Simulation summary

DFT-PBEsol run on Ge₃Se₅Sn₃Te [P4mm], ε_biax = +1.6% in the (001) plane, all other strains zero finished: strain energy per atom = 5.715 meV per atom, direction-averaged in-plane stress σip (positive for tension) = 2.335 GPa
DFT-r2SCAN run on GaSbO4 [C2/m], +1.5% shear strain between [010] and [001] finished: strain energy per atom = 0.497 meV per atom, shear component of the stress tensor = 0.780 GPa
DFT-r2SCAN run on Na2CrO4 [R-3], +0.5% biaxial strain in the (0001) plane finished: strain energy per atom = 0.160 meV per atom, direction-averaged in-plane stress σip (positive for tension) = 0.350 GPa
OFR2 run on AlAsSSe3 [P1], +1.6% uniaxial strain along [010] finished: strain energy per atom = 0.201 meV per atom, stress along the uniaxial loading direction (positive for tension) = 0.235 GPa
GFN1-xTB (tight binding) run on AlAsIn₂P₂ [P3m1], +1.6% biaxial strain parallel to (0001) finished: strain energy per atom = 4.281 meV per atom, direction-averaged in-plane stress σip (positive for tension) = 1.702 GPa
PET-OMat-S+D3(BJ) (machine-learned potential) run on ordered In₀.₃₇₅Ga₀.₆₂₅Se₀.₆₂₅S₀.₃₇₅ [P3m1], ε_biax = +1.5% in the (0001) plane, all other strains zero finished: strain energy per atom = 3.752 meV per atom, direction-averaged in-plane stress σip (positive for tension) = 1.548 GPa
MACE-MPA-0 (machine-learned potential) run on AlFe₇ [I4/mmm], +2.4% biaxial strain parallel to (001) finished: strain energy per atom = 8.876 meV per atom, direction-averaged in-plane stress σip (positive for tension) = 4.898 GPa
PET-OMAD-S+D3(BJ) (machine-learned potential) run on KInS2 [Pna21], +2% biaxial strain in the (100) plane, other dimensions held finished: strain energy per atom = 5.245 meV per atom, direction-averaged in-plane stress σip (positive for tension) = 1.518 GPa
WC run on zinc-blende BeS [F-43m], -1.5% biaxial strain in the (111) plane finished: strain energy per atom = 5.142 meV per atom, direction-averaged in-plane stress σip (positive for tension) = -3.675 GPa, hole effective mass (harmonic mean over directions) = 0.455 m₀
DFT (LDA) run on CaO₈Pd₄ [R-3m], +3% biaxial strain parallel to (0001) finished: strain energy per atom = 17.02 meV per atom, direction-averaged in-plane stress σip (positive for tension) = 6.613 GPa
DFT-PBEsol run on alpha-Mg2V2O7 [P21/c], -3% uniaxial strain along [010], other dimensions held finished: strain energy per atom = 5.801 meV per atom, stress along the uniaxial loading direction (positive for tension) = -5.355 GPa
DFT-PBEsol run on LaPS [Pnma], +3% [100] uniaxial strain, lateral dimensions fixed finished: strain energy per atom = 8.652 meV per atom, stress along the uniaxial loading direction (positive for tension) = 4.037 GPa